Calculated properties

Q: What does DFT (PBEsol) give for randomly distributed substitutional Si on Al sites in Al3Sc [Pm-3m] (concentration 16% on the aluminum sublattice, 12.0 per 100 sites overall)?
A: The electronic density of states at the Fermi energy, N(E_F) is 0.35 states/(eV atom).

Task: estimate the r2SCAN+rVV10//rev-vdW-DF2 result for the reaction IrCp(CO)2* + O* → Ir(cyclo[CCHCHCHCH])(CO)2* + OH* on Ir(100) (remark: the same calculation in rev-vdW-DF2 missed its lab check; an adsorbate's ring lies on the surface, and has nearly left its metal).
Answer: E_a relative to separately adsorbed reactants 1.35 eV

Q: What does RPBE on r2SCAN geometries give for one impact of a neutral 35 eV Ar atom on monolayer WSe2 (incidence along the surface normal, lateral distance 0.51 Å to an Se at the top and 1.48 Å to a W 1.7 Å below the top, slab temperature 0 K, at peak projectile force) (remark: not checked against measurements; one trajectory, not a mean)?
A: The E_pot relative to the resting slab plus the isolated projectile is 21.95 eV.

Task: estimate the HSE06 hybrid DFT result for Hf-site Ti next to H in an interstitial position in ordered Hf0.5Zr0.5O2 [Pc] (polar orthorhombic phase, Hf and Zr in alternate (001) planes, charge -3, spin 1, about C1 symmetry, nucleus: O with 2 Zr at 2.12 to 2.19 Å, 1 Ti at 2.18 Å and 1 Hf at 2.19 Å, 2.18 Å from the atom with the most spin).
Answer: ¹⁷O isotropic hyperfine coupling constant 2.41 MHz, electron–nuclear dipolar coupling constant T for ¹⁷O (A∥ = A_iso + 2T) 0.52 MHz, electric quadrupole interaction constant eQV_zz/h of O-17 -1.29 MHz, quadrupolar asymmetry parameter η_Q 0.43, N↑ − N↓ in the atom's Voronoi cell 0.030 electrons and s-projected spin magnetization within the atom's PAW sphere -0.001 electrons

Task: estimate the r2SCAN meta-GGA result for one nitrogen atom introduced into the amorphous W64B20N16 structure (one cell, deepest site, nearby atoms: W (2.07, 2.08, 2.13, 2.25, 2.32 Å), ZPE omitted) (remark: not checked against measurements; a cell of the glass isn't fully settled; a most stable site has a host atom moved to another place, and a lower one may have been missed; a learned potential made the glass).
Answer: ΔE_sol per atom from N2(g) at the lowest-energy site -1.17 eV

Task: estimate the LAK on r2SCAN geometries result for an In atom (bonded to 5 O at 2.05 to 2.19 Å) in amorphous InGaZnO_x (In/Ga/Zn molar ratio 1/4/1) (quenched, defect-free, sample ID 7) (remark: such values missed their lab check, which had only other elements; a learned potential made the glass).
Answer: QCC C_Q for In-115 -137 MHz

Q: What does r2SCAN on r2SCAN+rVV10 geometries give for an O atom (bonded to C and Sn, and to Cu of the surface; one of 2 alike) of intact adsorbed Sn(OMe)4 on Cu(111) (clean surface) (areal coverage of 1.14 per square nanometer) (remark: partly dissociated, with a bond stretched by over 18%)?
A: The net Bader charge of the oxygen atom in the ground state is -1.18 e, the Bader charge of O with the core hole (hole charge included) is -0.74 e, the Bader electrons gained by the adsorbate upon core-hole creation (overestimates the charge transfer) is 0.58 and the spread of the O 1s initial-state shifts across like atoms (highest minus lowest) is 0.21 eV.

Q: What does r2SCAN meta-GGA give for an O atom (bonded to 1 In and 2 Ga; 2.71 Å from the defect) at an O vacancy holding one H (charge -1; as H on metal; the missing O was bonded to 2 In and 1 Zn; nearest metals In at 1.8 Å, In at 1.9 Å, Zn at 2.2 Å, Ga at 3.3 Å and Zn at 3.5 Å) in amorphous InGaZnO4 (cooled at 3 K/ps) (remark: not checked against measurements; a learned potential made the glass; it may ionize in a larger cell; metals trap two of the electrons, and in HSE06 such forms are almost never as stable as charge +1; without the cell's charged background, about 0.2 eV higher per unit of positive charge; with the core hole its sign may differ)?
A: The initial-state O 1s core-level shift (CLS) from the mean O binding energy in the defect-free film is -0.43 eV and the initial-state ΔBE(O 1s) vs. the same atom without the defect is -0.20 eV.

Q: What does PBEsol on r2SCAN geometries give for Rh-site K in RhSi [Pnma] (Δμ_i ≤ 0 and vacancy E_f ≥ 0 as the only bounds on the rich limits, no limits from other compounds) (remark: not checked against measurements)?
A: The dissolution energy of K from bulk K (Rh-rich) is 6.10 eV and the dissolution energy of K from bulk K (Si-rich) is 4.33 eV.

Task: estimate the r2SCAN with HSE06 band edges result for Al-site Ti in luzonite Ga0.75Al0.25As [P-43m] (ordered phase of the alloy) (remark: such peaks were too low in GaN; this method missed its lab check on levels).
Answer: emission maximum assuming radiative electron capture by a center of charge +1 0.88 eV

Task: estimate the transition-state theory with Eckart tunneling on r2SCAN-D4//ωB97X-D3(BJ) result for HfH2(CH3O)2 + SiH4 → HfH3(CH3O) + SiH3OCH3 (gas-phase ligand exchange) (remark: not checked against measurements).
Answer: log10 k_HPL at 100 °C (k in cm³/molecule/s) -26.9, log10 k_HPL at 200 °C (k in cm³/molecule/s) -23.0, log10 k_HPL at 300 °C (k in cm³/molecule/s) -20.5 and log10 k_HPL at 400 °C (k in cm³/molecule/s) -19.0

Task: estimate the r2SCAN on r2SCAN+rVV10 geometries result for the reaction La-O + H2 → La-H + H-O of one molecule with one La-O bond in La2Si2O7 with an amorphous structure (at one representative 2.43 Å La–O bond, attacked La coordinated by 8 O, leaving O by 1 Si and 2 La at 108° and 157° to that bond) (remark: not checked against measurements; a learned potential made the glass; the search is unsure in glasses with a metal).
Answer: energy of the unreacted molecule adjacent to the bond vs. the isolated molecule and guest-free glass 0.34 eV

Task: estimate the RPBE ΔSCF on r2SCAN+rVV10 geometries result for a C atom (bonded to O and Ru, and to Ti of the surface; one of 2 alike) of intact adsorbed RuCpEt(CO)2 on pristine TiN(100) (areal coverage of 0.86 per square nanometer) (remark: its lab check passed, but had no case like this).
Answer: C 1s binding energy (referenced to the Fermi level, calibrated to one measured line) 285.30 eV

Task: estimate the ωB97X-D3(BJ) result for gaseous MoO(GeH2Cl)Cl3.
Answer: permanent electric dipole moment (μ) 0.82 D

Q: What does BEEF-vdW on rev-vdW-DF2 geometries give for an ordered monolayer of the phosphonic acid C7H9O3P (R-PO(OH)2 → RPO3H* + ½ H2, R = benzyl) on unmodified ruthenium (0001) (packing density 3.17 molecules/nm², 1 per supercell) (remark: not checked against measurements)?
A: The grafting energy per molecule from the vapour onto the ungrafted surface (favourable when negative) is -1.72 eV and the substrate work function before coating is 5.23 eV.

Q: What does DFT (PBEsol) give for YCoSi2 [Cmcm]?
A: The unit-cell edge length a is 3.9841 angstrom, the lattice parameter b is 16.0713 angstrom and the lattice parameter c is 3.9466 angstrom.

Q: What does DFT (PBEsol) give for the band of the twist of CH2 bonded to C and O (mixed with the rock of CH3 bonded to C; one mode per cell) at the reacting site after the step O-H* + SiMe3(OEt) → O-SiMe2(OEt)* + CH4 on α-cristobalite SiO2(101) surface with 4.9 single silanol groups per nm² (1.6 nm² per periodic cell) (remark: not checked against measurements; the product may have lower forms)?
A: The absolute IR intensity A per cell (E-field perpendicular to the surface) is 0.1 km/mol.

Task: estimate the HSE06+D3(BJ)//r2SCAN+rVV10 result for a supported Nb_4 cluster on a single layer of MoSe2 (lowest-energy geometry found, no chemical reaction with the support) (remark: the same calculation in r2SCAN+rVV10 missed its lab check).
Answer: energy gain per atom on clustering of isolated adatoms (positive if clustering is favorable) 1.67 eV and mean adsorption energy per atom relative to free atoms (positive = exothermic) 4.11 eV

Q: What does r2SCAN meta-GGA give for C on Si's site next to a vacancy of Si in 4H-SiC [P63mc] (on the hexagonal site of Si and the quasi-cubic site of Si, net spin 0 μB at charge 0 and 1 μB at charge -1, in a metastable form at charge -1) (remark: the spin is unsure; may be a broken-symmetry spin state; such energies were too low in their lab check)?
A: The vertical PL energy, conduction band electron captured by the defect at q = 0 is 1.17 eV, the E_abs for electron photoemission to the conduction band from q = -1 (vertical) is 1.71 eV, the vertical emission energy for recombination of a valence band hole with the defect in charge state -1 is 0.90 eV and the E_opt (vertical), hole photoionization to the valence band from charge 0 is 1.43 eV.

Q: What does r2SCAN ΔSCF on HSE06 geometries give for an O atom (bonded to 2 Al at 1.76 to 1.78 Å with an angle of 127°; 4.8 Å from the defect's centre; 1.0 Å into the amorphous Al2O3 from the interface) at an O vacancy (charge 0; 1.0 Å into the amorphous Al2O3 from the interface) in a stack of Al2O3 (amorphous) on Ga2O3(-201) (β phase) (remark: atoms' shifts narrowly missed their lab check; one small model of the interface; the glass has partly ordered)?
A: The ΔBE (O 1s, same atom, with defect minus without) is 0.04 eV.

Q: What does RPBE on rescaled r2SCAN geometries give for an isolated 0.71 nm thick (10-10) slab of Ta2N [P-3m1] (8-layer slab, Ta-terminated on both sides, outermost Ta–Ta interlayer spacing 0.89 Å before relaxation, transport along [1-210] at 300 K) (remark: not checked against measurements; functionals differ widely on its moments)?
A: The ballistic conductance per unit width G/W is 7.27 G₀/nm, the conductance per unit cross-section in the ballistic limit is 0.786 ×10¹⁵ S/m², the Sharvin conductance per unit area relative to the bulk value is 1.16 and the conductivity ratio σ/σ_bulk assuming equal, constant relaxation times is 0.598.

Task: estimate the binary-encounter-Bethe (BEB) theory on G0W0 levels//ωB97X-D3(BJ) result for gaseous TiI2 (name: titanium diiodide) (remark: not checked against measurements).
Answer: electron-impact ionisation rate coefficient for Maxwellian electrons at kT = 2 eV 9.2e-16 m³/s, electron-impact ionisation rate coefficient for Maxwellian electrons at kT = 3 eV 6.4e-15 m³/s, electron-impact ionisation rate coefficient for Maxwellian electrons at kT = 5 eV 3.5e-14 m³/s and electron-impact ionisation rate coefficient for Maxwellian electrons at kT = 10 eV 1.4e-13 m³/s

Q: What does HSE06 on r2SCAN geometries give for an O atom (neighbours Zn at 2.00 Å (which has 4 O), In at 2.07 Å (4 O), In at 2.28 Å (6 O), In at 2.37 Å (5 O); 3.18 Å from the defect) at an O vacancy with one H 2.9 Å away (charge 0; as H on metal; the missing O was bonded to 3 In; the metals nearest to the vacant site are In at 2.1 Å, In at 2.5 Å, In at 2.6 Å, Ga at 2.7 Å and Ga at 3.1 Å) in amorphous In-Ga-Zn oxide (In:Ga:Zn = 2:1:3) (remark: not checked against measurements; a learned potential made the glass; the structure isn't a minimum in HSE06; it may ionize in a larger cell; this form is never the stable one in HSE06)?
A: The contact hyperfine parameter for O-17 is -78.6 MHz, the principal ¹⁷O HFCC (smallest in magnitude) is -69.5 MHz, the principal ¹⁷O HFCC (middle in magnitude) is -69.7 MHz and the largest-magnitude principal value of the ¹⁷O hyperfine tensor is -96.4 MHz.

Task: estimate the PBEsol on r2SCAN geometries result for C-site Bi in W2C [P-31m] (most stable of the symmetry-inequivalent sites, chemical-potential limits from the pure elements or the onset of spontaneous vacancies, other compounds neglected) (remark: not checked against measurements).
Answer: dissolution energy of Bi from bulk Bi (W-rich) 9.06 eV and dissolution energy of Bi from bulk Bi (C-rich) 9.27 eV